Q: What does DFT-PBEsol give for pyrochlore Zr2Lu2O7?
A: The directionally averaged hole effective mass (harmonic mean) is 1.221 m0, the Hill-averaged shear modulus GH is 92.03 GPa, the E_VRH is 235.6 GPa, the C11 is 321.5 GPa, the C12 is 107.1 GPa and the C44 is 83.11 GPa.

Q: What does DFT-PBEsol give for yttrium scandium indium nitride (YScInN3) (Imm2) (remark: doubtful)?
A: The directionally averaged hole effective mass (harmonic mean) is 0.617 m0.

Q: What does DFT-PBEsol give for cesium magnesium zinc fluoride (Cs2MgZnF6) (Fm-3m) (remark: doubtful)?
A: The directionally averaged hole effective mass (harmonic mean) is 2.506 m0.

Q: What does DFT-PBEsol give for aluminum indium gallium nitride (AlInGa4N6) (Cmm2) (remark: doubtful)?
A: The directionally averaged hole effective mass (harmonic mean) is 0.276 m0.